Calculated properties

V_O near the a-Al2O3/1L-MoS2 interface, 5.3 Å into the amorphous Al2O3 from interface 2, at a site bonded to 3 Al by HSE06+D3(BJ) (remark: one site in one model; a metastable level; this method missed its lab check) => +1/0 transition energy above the valence-band top of single-layer MoS2 2.12 eV, thermodynamic (+1/0) charge-state transition level below the CB minimum of single-layer MoS2 0.00 eV, trap energy ET − EV for the +1/0 transition, with respect to the a-Al2O3 valence band 3.01 eV, trap level (+1/0) below EC of a-Al2O3 2.43 eV
interstitially incorporated O close to where an amorphous HfO2 film meets a single layer of MoS2, 0.1 Å into the monolayer MoS2 from interface 1, bonded to 1 S at charge 0, bonded to 1 H + 1 Hf at charge -2 by HISS (remark: one site in one model; the defect moves or rebonds away from this site; the same calculation in HSE06 missed its lab check) => 0/-2 transition energy above the valence-band top of single-layer MoS2 1.66 eV